Computed values

With HSE06 ΔSCF on r2SCAN+rVV10 geometries, we obtain for an F atom (bonded to C; one of 5 alike) of intact adsorbed hexafluoroacetylacetone (enol) on bare hexagonal La2O3(0001) (coverage 0.83 per nm²) (remark: its lab check passed, but had no case like this; a little less sure, as it converged slowly) a BE(F 1s) relative to E_vac of the surface prior to adsorption (single-line experimental calibration) of 692.75 eV.
Calculations on a surface F atom (bonded to 2 Hf; 0.2 Å below the adsorbate-free surface's top heavy atom) beside intact adsorbed ZrCp(NMe2)3 on fluorinated m-HfO₂(1̄11) at a coverage of 18.3 F atoms nm⁻² (coverage 0.76 per nm²) with HSE06 ΔSCF on r2SCAN+rVV10 geometries (remark: its lab check passed, but had no case like this; the surface is metastable, as it has a lower form; partly dissociated, with a bond stretched by over 18%; a bond of the surface opens) yield a BE(F 1s) relative to E_vac of the surface prior to adsorption (single-line experimental calibration) of 692.62 eV.